| formula | space group | theory | ΔEf [eV atom⁻¹] |
|---|---|---|---|
| RbAgC₂N₂ | R3̄m | PET-MAD-S 1.6 (machine-learned potential) | -0.1 |